First-principles data

compound & space group & case & functional & remark & result & experimental value \\
\hline
ZrAu4 & I4/m & on the lattice of TiAu4 & PET-OMat-S (machine-learned potential) & - & softest optical mode frequency at q = 0 (negative if unstable) 86.30 cm⁻¹ & - \\
Mg$_2$Sc$_2$Au$_3$Zn & P$\bar{4}$m2 & - & r2SCAN & - & phonon-induced electrical resistivity parallel to the basal plane at 300 K 18.03 micro-ohm cm; c-axis ρ$_e$-ph at 300 K 17.63 micro-ohm cm; electron-phonon coupling strength λ 0.470; electron MFP at 300 K 6.573 nm & - \\
rock-salt SrO & - & - & GW (G0W0@LDA) & - & calculated E$_g$^dir 5.473 eV & smallest direct gap = 5.79 eV (NaCl type, single crystal, 2 K, direct gap at X point) \\
NaLi2Sb & Fm-3m & - & MS2 & - & cell volume per atom 19.4 A^3/atom & - \\
Ti$_4$SnC$_2$Se & P$\bar{6}$m2 & using the Zr$_4$SnC$_2$Se cell parameters & PBEsol & - & mean density of states in a window of roughly ±0.2 eV centred on E$_F$ 0.543 states/eV per atom & - \\
Mg2Zn3Se4Te & R3m & -1.2% uniaxial strain along [1-100] & SevenNet-l3i5 (machine-learned potential) & - & energy relative to the unstrained structure 0.574 meV/atom; stress along the uniaxial loading direction (positive for tension) -0.573 GPa & - \\
Rb$_2$Ba$_2$BiSb & P$\bar{4}$m2 & - & PBEsol & doubtful & directionally averaged hole effective mass (harmonic mean) 1.445 m₀ & - \\
monoclinic Pt$_3$Si & - & - & r2SCAN & - & mean density of states in a window of roughly ±0.4 eV centred on E$_F$ 0.300 states/eV per atom & - \\
WRu2Ni & P4/mmm & - & HSE06 & - & bulk modulus K 326 GPa & - \\
AgMgCuS2 & Pccm & at 1.5 GPa & r2SCAN & - & cell volume per atom 19.3 A^3/atom & - \\
ordered Mg$_{0.5}$Zn$_{0.5}$O & I4$_1$/amd & -0.8% strain applied along the [001] axis & PBEsol & - & cell volume per atom 9.5 A^3/atom & - \\
Gd$_3$ScO & Pm$\bar{3}$m & 4.5 GPa & PBEsol+SOC & not the ground state & calculated band gap 0.00 eV & - \\
delafossite PdCoO$_2$ & R$\bar{3}$m & 5 GPa & r2SCAN+rVV10 & - & cell volume per atom 9.9 A^3/atom & - \\
Cu$_2$MnSnSSe$_3$ & Cm & - & PBEsol+SOC & - & mean density of states in a window of roughly ±0.2 eV centred on E$_F$ 0.114 states/eV per atom; maximum site-projected spin moment 4.140 Bohr magnetons; maximum absolute site-resolved orbital moment m$_{orb}$ 0.011 Bohr magnetons & - \\
monoclinic Ga2S3 & Cc & -1.5% uniaxial strain along [010], other dimensions held & M11 & - & calculated E$_g$^dir 7.853 eV & unstrained Ga2S3 (Cc): band gap = 2.8 eV \\
Ti$_2$Se & P6$_3$/mmc & ε$_{biax}$ = -1.2% in the (0001) plane & PBEsol & without LO-TO splitting & ω$_{max}$(Γ) 332 cm⁻¹ & - \\
Fe$_5$Ga & Cmmm & - & optB88-vdW & doubtful: it includes the strain energy of another functional's geometry & E$_{form}$ -0.04 eV/atom & - \\
delta-WN & P$\bar{6}$m2 & +1.8% [1$\bar{1}$00]/[11$\bar{2}$0] shear strain & HSE06 & - & softest optical mode frequency at q = 0 (negative if unstable) 482.2 cm⁻¹ & - \\
Mo$_2$Al$_2$C & P6$_3$/mmc & - & r2SCAN & - & resistivity ρ at 300 K 27.2 micro-ohm cm & - \\
InAl$_3$N$_3$P & Pm & - & rMS-RPBEl & - & E$_{form}$ -0.64 eV/atom & - \\
YPb$_2$NbO$_6$ & C2/m & - & MGGAC & - & directionally averaged hole effective mass (harmonic mean) 0.746 m₀ & - \\
NaCuAl$_2$O$_4$ & R$\bar{3}$m & 1/1 superlattice & PBEsol & - & calculated band gap 1.09 eV & - \\
ordered YSb$_{0.75}$As$_{0.25}$ & Pm$\bar{3}$m & - & PBEsol & - & transverse acoustic velocity v$_T$ in polycrystalline form 2.635 km s⁻¹; Θ$_D$ (elastic) 288.8 K & - \\
GeSi$_6$C & P3m1 & - & r2SCAN+SOC & - & E$_{form}$ 0.29 eV/atom & - \\
WTa2Mo6 & P-31m & - & r2SCAN & - & resistivity ρ at 300 K 5.7 micro-ohm cm & - \\
Hf$_2$IrCo$_3$ & R$\bar{3}$m & - & PBEsol & doubtful: it relaxed to a cell whose proportions differ from the given one's by over 8% & mean density of states in a window of roughly ±0.2 eV centred on E$_F$ 1.242 states/eV per atom; spin polarisation in the vicinity of the Fermi level 1.43 %; shear modulus (VRH average) 112.2 GPa; Young's modulus (Voigt–Reuss–Hill average) 289.9 GPa; C11 387.9 GPa; C12 158.0 GPa & - \\
TaMo$_2$ & Cmcm & - & HISS & without LO-TO splitting & ω$_{max}$(Γ) 270 cm⁻¹ & - \\
Ba$_2$AgP & R$\bar{3}$m & - & PET-MAD-S 1.6 (machine-learned potential) & - & bulk modulus K 23 GPa & - \\
TiCoSi & P6$_3$mc & - & PBEsol & - & E$_{form}$ -0.80 eV/atom & - \\
AuGeTe$_4$ & C2/m & ε$_{biax}$ = -2.4% in the (010) plane & PBEsol & - & lattice parameter a 12.33 angstrom; unit cell dimension b 4.284 angstrom; c-axis length 6.915 angstrom; mass density 8.515 g/cm^3; ⟨d$_{NN}$⟩ 2.770 angstrom; shortest Te–neighbor distance in the first coordination shell 2.736 angstrom & - \\
LiBrF$_4$ & I$\bar{4}$ & - & r2SCAN & - & effective mass of electrons 2.40 m₀ & - \\
CsNiH & Cmcm & - & PBEsol+DMFT & - & calculated band gap 0.00 eV & - \\